First-principles data

r2SCAN, averaged at 300 K gives Sr2Sb2O2Se3 (C2/m) a mean hole mass of 0.37 mₑ.

r2SCAN, from the optical spectrum predicts that PdGe (Pm-3m) has a plasma energy of the free electrons of 7.93 eV.

DFT-r2SCAN gives CsCu2I3 (Cmcm) (remark: without LO-TO splitting) a highest zone-center phonon of 151 cm-1.

r2SCAN+rVV10 gives Ga2S3 (C2/c) a density of 3.57 g/cm³, an energy above competing phases of 53 meV/atom and a cohesive energy of 3.82 eV/atom. When Ga2S3 (Cc) is measured, the cohesive energy is 3.92 eV per atom (heats of formation). When Ga2S3 (monoclinic, wurtzite superstructure, Cc) is measured, the density is 3.77 g/cm³.